DFT results

- AcPb3 (R-3m): r2SCAN magnetic moment 0.00 μB/atom
- tetragonal ScHfCu (#107): r2SCAN charge-current spin polarization Pj (majority spin positive) 1 %, lowest plasma frequency ωp along any direction 2.63 eV, maximum plasma frequency over all directions 3.81 eV, ρλ product 14.3 10⁻¹⁶ Ω m², ρλ along the best axis 12.0 10⁻¹⁶ Ω m², worst-axis ρλ product 22.6 10⁻¹⁶ Ω m²
- RaS (Fm-3m): r2SCAN incompressibility 41 GPa
- monoclinic CsRb4SnP3 (#12): r2SCAN+rVV10 E_form -0.46 eV/atom
- Y2VO4(AsO4) (I-4m2): r2SCAN, harmonic lowest zone-center optical phonon frequency from r2SCAN (imaginary modes shown as negative) 91 1/cm, ω_max(Γ) (r2SCAN, no LO-TO splitting) 912 1/cm, r2SCAN minimum phonon frequency ω_min over cell-doubling modes (< 0 if imaginary) 63 1/cm, frequency of the leading phonon instability in r²SCAN (negative, 0 if no mode is unstable) 0 1/cm, max. phonon freq. (r2SCAN) 957 1/cm, first moment of the normalized r2SCAN phonon density of states 393 1/cm
- trigonal Re2AgB3 (#164): r2SCAN+rVV10 density ρ 13.11 g/cm^3, energy relative to competing phases 47 meV per atom, cohesive energy Ec 6.65 eV/atom, N(EF) 0.26 per eV per atom
- orthorhombic Zr7TiNi4 (#74): r2SCAN atomic volume 18.1 Å^3/atom
- cubic SrPtBi (#216): r2SCAN atomic volume 28.4 Å^3/atom
- orthorhombic SrNiH3 (#63), (1 1 0) slab: r2SCAN surface energy 0.55 J m-2
- YIn11N12 (Cmc21): HSE06 n-type Fermi surface complexity factor Nv*K* from HSE06 0.9, minimum eigenvalue of the electron effective mass tensor at the HSE06 level 0.12 m_e, HSE06 electron effective mass along the heaviest direction 0.13 m_e, HSE06 minimum direct CB1–CB2 splitting near the CBM 2.62 eV, assured Nv*K* for electrons (HSE06) 0.9, assured m*_DOS,e (HSE06) 0.12 m_e
- cubic Hf4N3 (#217): r2SCAN density ρ 13.57 g/cm^3, energy relative to competing phases 67 meV per atom, cohesive energy Ec 7.32 eV/atom, N(EF) 0.48 per eV per atom
- 4H-Si (P63/mmc): HSE06 calculated minimum vertical gap between the valence and conduction bands 1.94 eV; vs experimental value: Si (phase not stated): smallest direct gap = 3.4 eV (4.2 K, at the Γ point)
- brookite TiO2 (#61): QSGW calculated energy band gap 4.78 eV; vs experimental value: band gap = 3.2 eV (brookite)
- Ca2MgPd3 (R-3m), (01-12) surface: r2SCAN vacuum work function 3.14 eV
- cubic perovskite CsCdBr3, (1 1 0) slab: r2SCAN+rVV10 surface energy 0.31 J m-2
- ScZrTe3 (R3m), start: r²SCAN: G0W0@r2SCAN τe at 2 eV (G₀W₀) 2.5 fs, single-shot GW inelastic MFP of excited electrons at 2 eV 0.3 nm, τh at 2 eV (G₀W₀) 8.7 fs, hole λ_inel (2 eV, G₀W₀) 2.2 nm, single-shot GW inelastic MFP of excited electrons at 5 eV 0.9 nm